{"formula": "GaP (gallium phosphide)", "case": "interstitial H adjacent to N substituting for P, charge 0, spin 1/2, about C3v symmetry, nucleus: N with 1 H at 1.04 Å and 3 Ga at 2.03 Å, part of the defect, 3.16 Å from the atom with the most spin", "xc": "PBEsol on HSE06 geometries", "isotropic ¹⁴N hyperfine coupling a [MHz]": 59.5, "axial ¹⁴N hyperfine coupling b (A∥ = a + 2b) [MHz]": 3.45, "quadrupole coupling eQVzz/h of ¹⁴N [MHz]": -0.01, "net spin on the atom (in its Voronoi cell) [electrons]": 0.071}
{"formula": "amorphous Ni50Zr50 with one Zr atom replaced by Pt", "case": "avg. over sites", "xc": "r2SCAN", "remark": "not checked against measurements; a learned potential made the glass; only 1 site gave a value; sites were chosen for an easy hop of the host's atom", "binding energy to a neighbouring Zr vacancy (positive if they attract) [eV]": -0.28, "barrier to hop into a neighbouring Zr vacancy [eV]": 0.59}
{"formula": "FeAl", "sg": "Pm-3m", "case": "in tension along [111], other stresses relaxed", "xc": "r2SCAN", "remark": "a lower, probably false magnetic state was set aside; run without spin, though a magnetic state lies lower at the highest stress", "lowest phonon frequency (over a small supercell's wavevectors without the translations, negative if imaginary, at 12.5% tensile strain) [THz]": 2.12, "lowest phonon frequency (over a small supercell's wavevectors without the translations, negative if imaginary, at 15% tensile strain) [THz]": 1.76}
{"formula": "non-crystalline Ga-Zn oxide of metal composition Ga:Zn = 2:1", "case": "O atom (bonded to 1 Ga and 2 Zn at 1.83 to 1.96 Å), non-defective cell, melt-quench realization 7", "xc": "LAK on r2SCAN geometries", "remark": "such values missed their lab check; a learned potential made the glass", "quadrupole coupling C_Q of ¹⁷O [MHz]": 4.91}